Compound, Symmetry, System, Functional, Remark, Top optical phonon [cm⁻¹]
ZrS, P4/nmm, -1% biaxial strain in the (100) plane, GGA-PBE, without LO-TO splitting, 291
Zr3Si3N8, R3, -, PET-OMat-S (machine-learned potential), without LO-TO splitting, 889
orthorhombic B2CoNi, Pmn21, -, PET-OMat-S (machine-learned potential), without LO-TO splitting, 723
MnAs2O6, P-31m, -, GGA-PBE, without LO-TO splitting, 677
orthorhombic BrCsF2In, Imm2, -, PET-MAD-S 1.6 (machine-learned potential), without LO-TO splitting, 430
cubic titanium orthosilicate, F-43m, -, DFT-LDA, without LO-TO splitting, 1087
trigonal CoReTa, P3m1, -, MACE-MPA-0 (machine-learned potential), without LO-TO splitting, 161
tetragonal Cd2SSe, P-4m2, +2% uniaxial strain parallel to [100], PET-OMat-S (machine-learned potential), without LO-TO splitting, 231